Simulation summary

Fe(110) on top of O-terminated PtCoO<sub>2</sub>(01−11)
functional: r²SCAN+rVV10
work of interfacial separation per unit area: 3.14 J/m²
W<sub>adh</sub> (upper limit 2 × metal surface energy): 3.14 J/m²
θ<sub>c</sub>: 84 deg
interface spacing: 1.43 Å

Eu on β-Ga2O3(001)
functional: r²SCAN with HSE06 band edges
remark: this method failed its lab check
n-SBH: 0.00 eV
p-SBH: 4.19 eV

single-layer GaTe/HfSiS
functional: r²SCAN+rVV10
rigid work of separation: 0.290 J/m²
interface distance d: 3.303 Å
WF of the contact: 4.721 eV
shift of the vacuum level caused by the 2D overlayer: -0.103 eV

cubic AlAs(110)/rhombohedral Ga<sub>7</sub>Te<sub>10</sub>(01-12) interface
functional: r²SCAN+rVV10
interface separation energy: 0.62 J/m²
minimum interfacial distance: 2.43 Å
interface dipole (ID): -0.30 eV

Mo(110) on top of Ta<sub>2</sub>O<sub>5</sub>(100)
functional: r²SCAN+rVV10 with HSE06 band edges
n-SBH: 1.03 eV

tetragonal PdHg(110)/orthorhombic Y<sub>4</sub>C<sub>5</sub>(010) interface
functional: r²SCAN+rVV10
interface separation energy: 2.17 J/m²
minimum interfacial distance: 2.08 Å
work function of PdHg minus that of Y<sub>4</sub>C<sub>5</sub>: 1.39 eV

rutile-type RuO<sub>2</sub>(110)/cubic InSb(110) interface
functional: r²SCAN+rVV10
minimum interfacial distance: 2.13 Å
interface dipole (ID): 0.66 eV

Pd(001) on top of Y<sub>2</sub>Si<sub>2</sub>O<sub>7</sub>(110)
functional: r²SCAN+rVV10
remark: this method failed a lab check: a work of adhesion's change between two substrates
work of interfacial separation per unit area: 1.16 J/m²
W<sub>adh</sub> (upper limit 2 × metal surface energy): 1.16 J/m²
θ<sub>c</sub>: 116 deg

Hf<sub>5</sub>Sn<sub>3</sub>/Ge(111)
functional: r²SCAN
interfacial energy γ: 0.19 J/m²

InAsP (P content 75%)/InP heterojunction, (001) orientation, at the in-plane lattice constant of In<sub>0.8125</sub>Ga<sub>0.1875</sub>P
functional: HSE06 with spin–orbit coupling
E<sub>c</sub>(InP) - E<sub>c</sub>(InAs<sub>0.25</sub>P<sub>0.75</sub>): 0.115 eV
E<sub>v</sub>(InAs<sub>0.25</sub>P<sub>0.75</sub>) - E<sub>v</sub>(InP): 0.182 eV
computed band gap E<sub>g</sub> of InAs<sub>0.25</sub>P<sub>0.75</sub>: 1.109 eV
computed band gap E<sub>g</sub> of InP: 1.406 eV

tetragonal CuInSe<sub>2</sub>(101)/tetragonal AgAlSe<sub>2</sub>(101) heterojunction
functional: r²SCAN+rVV10
remark: not checked against measurements
E<sub>v</sub>(CuInSe<sub>2</sub>) - E<sub>v</sub>(AgAlSe<sub>2</sub>): 0.90 eV
E<sub>c</sub>(CuInSe<sub>2</sub>) - E<sub>c</sub>(AgAlSe<sub>2</sub>): -0.86 eV

a-Ho<sub>0.9</sub>Hf<sub>0.1</sub>O<sub>1.55</sub>/GaN interface
functional: dielectric-dependent PBE0
remark: a learned potential made the glass; 4f levels left out
computed forbidden gap width of the dielectric: 5.565 eV

tetragonal ZnSiAs<sub>2</sub>(101) covered by body-centered cubic Nb(110)
functional: r²SCAN+rVV10 with HSE06 band edges
remark: this method failed a lab check: a barrier's change between two metals on one substrate
n-SBH: 0.96 eV
p-SBH: 0.74 eV

ErBi/AlN(10-10)
functional: r²SCAN
interfacial energy γ: 1.92 J/m²

single-layer PtSe<sub>2</sub>/PdTe<sub>2</sub>
functional: r²SCAN+rVV10
rigid work of separation: 0.294 J/m²
interface distance d: 3.239 Å
WF of the contact: 4.801 eV
shift of the vacuum level caused by the 2D overlayer: 0.075 eV

MgCu2-type ZrW<sub>2</sub>(110)/rhombohedral GeTe(11-20) interface
functional: r²SCAN+rVV10
remark: this method failed a lab check: work of separation
interface separation energy: 3.14 J/m²

MoN/AlGaN<sub>2</sub>(0001)
functional: r²SCAN with HSE06 band edges
remark: this method failed its lab check
n-SBH: 1.32 eV
p-SBH: 2.87 eV

largely disordered BeSr on an a-Al<sub>2</sub>O<sub>3</sub> substrate, with 7 interfacial O atoms per nm²
functional: r²SCAN
remark: a learned potential made the glass; this method failed its lab check
EWF: 3.091 eV

Pm-3m CoAl(100) on P21/m ZrS3(001)
functional: r²SCAN+rVV10
minimum interfacial distance: 2.12 Å
interface dipole (ID): -0.52 eV

Pb(111) on top of ε-TaN-type TaN(10−11)
functional: r²SCAN+rVV10
work of interfacial separation per unit area: 1.45 J/m²
W<sub>adh</sub> (upper limit 2 × metal surface energy): 0.93 J/m²
θ<sub>c</sub>: 0 deg
interface spacing: 2.09 Å

crystalline NbC on an a-Al<sub>2</sub>O<sub>3</sub> substrate, with 4.5 interfacial O atoms per nm²
functional: r²SCAN
remark: a learned potential made the glass; this method failed its lab check
EWF: 4.083 eV

AlSr on amorphous ZrO2
functional: r²SCAN with HSE06 band edges
remark: a learned potential made the glass; doubtful
p-SBH: 4.426 eV

MnSb on an a-Al<sub>2</sub>O<sub>3</sub> substrate
functional: r²SCAN
remark: a learned potential made the glass
separated-electrode WF: 4.438 eV
unrelaxed work of adhesion: 0.122 J/m²

Zr2Pd on H-terminated diamond(111)
functional: r²SCAN with HSE06 band edges
remark: this method failed its lab check
n-SBH: 4.26 eV
p-SBH: 1.04 eV